Simulation summary

Within PBEsol, NaSbOSe (R3m, #160) is found to have a volume of 19.1 Å³ per atom.